Calculations on Zn5AgCa6 (Cmmm) with r²SCAN yield a C11 of 74.2 GPa, a C12 of 12.7 GPa, a C13 of 25.9 GPa, a C22 of 74.8 GPa, a C23 of 25.0 GPa and a C33 of 61.7 GPa.
With r2SCAN+U, we obtain for InPtFeO6 (P4_2nm) a C11 of 200 GPa, a C12 of 171 GPa, a C13 of 141 GPa, a C33 of 362 GPa, a C44 of 79.9 GPa and a C66 of 131 GPa.
Calculations on Pt4Co3W2 (C2/m) with r²SCAN yield a C11 of 422 GPa, a C12 of 226 GPa, a C13 of 159 GPa, a C22 of 367 GPa, a C23 of 213 GPa and a C33 of 402 GPa.
Calculations on Pt3SmB (P4mm) with r²SCAN yield a C11 of 270 GPa, a C12 of 162 GPa, a C13 of 147 GPa, a C33 of 267 GPa, a C44 of 54.0 GPa and a C66 of 120 GPa.
Calculations on BiPt4Pd2 (C2/m) with r²SCAN yield a C46 of 26.5 GPa.
Calculations on Sc5Ge4 (C2/m) with r²SCAN yield a C46 of -1.9 GPa.
Calculations on In2IrO6 (P42/mnm) with r²SCAN yield a C11 of 218 GPa, a C12 of 175 GPa, a C13 of 144 GPa, a C33 of 346 GPa, a C44 of 63.9 GPa and a C66 of 132 GPa.
Calculations on C9H9ClCuN5 (P-1) with r2SCAN+rVV10 yield a C24 of -19.7 GPa, a C25 of 6.0 GPa, a C26 of -3.6 GPa, a C34 of -38.7 GPa, a C35 of 8.3 GPa and a C36 of -5.1 GPa.
With r²SCAN, we obtain for Rh5LaAs2 (Immm) a C44 of 49.0 GPa, a C55 of 110 GPa and a C66 of 73.0 GPa.
Calculations on C6H3KN2O4 (Cc) with r2SCAN+rVV10 yield a C46 of 1.9 GPa.
With r²SCAN, we obtain for Sc2HfNiIr2Al3 (Amm2) a C11 of 162 GPa, a C12 of 147 GPa, a C13 of 125 GPa, a C22 of 203 GPa, a C23 of 120 GPa and a C33 of 184 GPa.
With r²SCAN, we obtain for CrSc2Si2 (C2/m) a C11 of 149 GPa, a C12 of 70.9 GPa, a C13 of 62.4 GPa, a C22 of 172 GPa, a C23 of 60.8 GPa and a C33 of 203 GPa.